PBEsol predicts that AuCl3Rb4 [Cmmm] (remark: doubtful) has a hole eff. mass (directional harmonic avg.) of 2.129 m_e.
rVV10 predicts that GeO6Pt2 [C2/m] (remark: doubtful) has a hole eff. mass (directional harmonic avg.) of 2.107 m_e.
rSCAN gives S3Se3Sn2Ti [P3m1] a hole eff. mass (directional harmonic avg.) of 0.221 m_e.
M11-L predicts that Zn3Se2Te [C222] has a hole eff. mass (directional harmonic avg.) of 0.552 m_e.
r2SCAN+D3(BJ) predicts that ordered Na0.5Li0.5ScTe2 [I-4] (remark: doubtful) has a hole eff. mass (directional harmonic avg.) of 2.696 m_e.
LDA gives Ge4Ni3PtTi4 [P-43m] a hole eff. mass (directional harmonic avg.) of 0.783 m_e.
r2SCAN predicts that ordered Mg0.75Zn0.25O [R-3m] has a hole eff. mass (directional harmonic avg.) of 1.162 m_e.
r2SCAN gives Cd2Hg3MgTe6 [P3m1] (remark: doubtful: the gap is so narrow that the bands may be inverted) a hole eff. mass (directional harmonic avg.) of 0.086 m_e.
LDA gives KInC2O6 [R-3] a hole eff. mass (directional harmonic avg.) of 2.901 m_e.
mTASK predicts that ordered PbCdS0.5Se1.5 [Pm] has a hole eff. mass (directional harmonic avg.) of 0.584 m_e.
PBEsol gives CdIn2O6Si [R-3] a hole eff. mass (directional harmonic avg.) of 1.593 m_e, a Hill-averaged shear modulus G_H of 70.82 GPa, a Young's modulus (Voigt–Reuss–Hill average) of 184.8 GPa, an elastic constant C11 of 309.9 GPa and an elastic constant C12 of 144.2 GPa.
r2SCAN gives ordered In0.8Ga0.2As0.8P0.2 [Imm2] (remark: doubtful: the gap is so narrow that the bands may be inverted) a hole eff. mass (directional harmonic avg.) of 0.059 m_e.
PBEsol predicts that BaSrLa2Se6 [Cm] (remark: doubtful) has a hole eff. mass (directional harmonic avg.) of 1.106 m_e.
TASK predicts that YTaN2O [Fmm2] has a hole eff. mass (directional harmonic avg.) of 0.452 m_e.
rMGGAC gives S2SeSr3 [P-3m1] a hole eff. mass (directional harmonic avg.) of 0.626 m_e.
rVV10 predicts that Lu2IClBr4 [P1] (remark: doubtful) has a hole eff. mass (directional harmonic avg.) of 1.118 m_e.